First-principles data

Sr2CoMoO6 (C2/m) was studied in r²SCAN+U, where its avg. Bader vol. (Sr) equals 15.8 Å^3, its avg. Bader vol. (Co) equals 8.6 Å^3, its avg. Bader vol. (Mo) equals 8.2 Å^3 and its avg. Bader vol. (O) equals 12.6 Å^3.